## Li2GeSiS4 [Pmn21, orthorhombic]
r2SCAN results
distance to the next valence band: 0.00 eV